Simulation summary

1. orthorhombic IrMo3Ti4 [Pmmm]: r²SCAN bulk resistivity at room temperature 28.4 μΩ·cm
2. hexagonal Ga5IrTi3 [P-62m], on the lattice of Zr3IrGa5: GGA-PBEsol bulk resistivity at room temperature 140.5 μΩ·cm
3. BaAgSn [P4/nmm]: r²SCAN bulk resistivity at room temperature 54.6 μΩ·cm
4. Cu [Fm-3m], +1.8% shear strain between [001] and [110]: GGA-PBEsol bulk resistivity at room temperature 1.7 μΩ·cm [expt.: unstrained Cu (Fm-3m): resistivity = 1.72 μΩ cm (OFHC copper)]